## As3 Cd2 P1 Sn2 [C2]
the study of doping limits (r²SCAN, against HSE06's band edges) results
n-type dopability limit below the conduction-band minimum (CBM): -0.78 eV
p-type pinning level E_pin − E_VBM: -0.01 eV

## calcium magnesium nitride [P3̄m1]
the study of doping limits (r²SCAN, against HSE06's band edges) results
n-type dopability limit below the conduction-band minimum (CBM): 0.33 eV
p-type pinning level E_pin − E_VBM: 0.20 eV

## Ag2 Ge1 Hg1 Se4 [I4̄2m]
the study of doping limits (r²SCAN+rVV10, against HSE06's band edges) results
n-type dopability limit below the conduction-band minimum (CBM): -0.139 eV
p-type pinning level E_pin − E_VBM: 0.19 eV

## lithium borocarbide [P6₃/mmc]
the study of doping limits (r²SCAN, against HSE06's band edges) results
n-type dopability limit below the conduction-band minimum (CBM): -1.00 eV
p-type pinning level E_pin − E_VBM: -0.62 eV

## lead bromide iodide [Pnma]
the study of doping limits (r²SCAN+rVV10, against HSE06's band edges) results
n-type dopability limit below the conduction-band minimum (CBM): 0.83 eV

## Al4GeC4 [P63mc]
the study of doping limits (r²SCAN, against HSE06's band edges) results
n-type dopability limit below the conduction-band minimum (CBM): 1.17 eV
p-type pinning level E_pin − E_VBM: 0.16 eV
larger of the doping-limit offsets EC − E_lim(n) and E_lim(p) − EV: 1.17 eV

## delafossite silver indium oxide [R3̄m]
the study of doping limits (r²SCAN, against HSE06's band edges) results
n-type dopability limit below the conduction-band minimum (CBM): -0.85 eV
p-type pinning level E_pin − E_VBM: -0.38 eV

## Mg2 O5 Te1 [C2/c]
the study of doping limits (r²SCAN, against HSE06's band edges) results
n-type dopability limit below the conduction-band minimum (CBM): 0.55 eV
p-type pinning level E_pin − E_VBM: 1.37 eV

## Cd1 N2 Si1 [Pna2₁]
the study of doping limits (r²SCAN, against HSE06's band edges) results
n-type dopability limit below the conduction-band minimum (CBM): -0.07 eV
p-type pinning level E_pin − E_VBM: 0.30 eV

## InGaO3 [R-3]
the study of doping limits (r²SCAN, against HSE06's band edges) results
n-type dopability limit below the conduction-band minimum (CBM): -1.10 eV
p-type pinning level E_pin − E_VBM: 1.36 eV

## lautite (CuAsS)
the study of doping limits (r²SCAN, against HSE06's band edges) results
n-type dopability limit below the conduction-band minimum (CBM): -0.16 eV
p-type pinning level E_pin − E_VBM: -1.31 eV
lower of the two doping limits, each measured into the gap from its band edge: -1.31 eV

## Ag2 Ge1 S3 [Cmc2₁]
the study of doping limits (r²SCAN+rVV10, against HSE06's band edges) results
n-type dopability limit below the conduction-band minimum (CBM): 0.33 eV
p-type pinning level E_pin − E_VBM: -0.22 eV